Calculated properties

Calculations on the band of the bend of SiH bonded to three Si (4 modes per cell) at the reacting site before the step Si-H* + HfBr4 → Si-HfBr3* + HBr on dimerized Si(100) slab (2×1 reconstruction, one terminal H per dimer atom) (cell area 1.2 nm²) with rev-vdW-DF2 (remark: not checked against measurements) yield an integrated IR absorption intensity per cell, polarised along the surface normal of 0.4 km/mol. With DFT-PBEsol, we obtain for the band of the antisymmetric Si-O stretch of O bonded to C and Si (mixed with the skeletal bend at Si bonded to C and three O; one mode per cell) at the reacting site after the step O-H* + SiPh(OMe)3 → O-SiPh(OMe)2* + MeOH on α-cristobalite SiO2(101) with 4.9 single silanols per nm² (1.6 nm² cell) (remark: not checked against measurements; the product may have lower forms; rough, from few k-points) an absolute IR intensity A per cell (E ∥ surface, both directions summed) of 190 km/mol. Calculations on the band of the rock of NH2 bonded to Si (9 modes per cell) on β-Si3N4(0001) surface terminated with 6.0 NH2 and 6.0 NH per nm² (cell area 1.5 nm²) with DFT-PBEsol (remark: not checked against measurements) yield an integrated IR absorption intensity per cell, polarised along the surface normal of 0.0 km/mol. With rev-vdW-DF2, we obtain for the band of the symmetric Ru-F stretch of F bonded to three Ru (one mode per cell) at the reacting site before the step F* + BF2* → BF3 (earlier: BF3 dissociates at its bond to F) on clean Ru(0001) (cell area 1.0 nm²) (remark: not checked against measurements) an integrated IR absorption intensity per cell, polarised along the surface normal of 5.1 km/mol. With rev-vdW-DF2, we obtain for the band of the rock of CH3 bonded to N (the highest in wavenumber of 3 such; one mode per cell) at the reacting site after the step SiMe3(NMe2) → SiMe3* + NMe2* on bare monoclinic HfO2(-111) (1.3 nm² cell) (remark: not checked against measurements; the product may have lower forms) an integrated IR absorption intensity per cell, polarised along the surface normal of 5.5 km/mol. Calculations on the band of the antisymmetric deformation of CH3 bonded to Si (6 modes per cell) at the reacting site after the step O-H* + SiMe3(NMe2) → O-SiMe3* + HNMe2 on a-Al2O3 terminated by OH at an areal density of 7.2 nm⁻² (cell area 1.1 nm²) with DFT-PBEsol (remark: not checked against measurements; one small patch, and a learned potential made the glass; the product may have lower forms; rough, from few k-points) yield an absolute IR intensity A per cell (E ∥ surface, both directions summed) of 10 km/mol.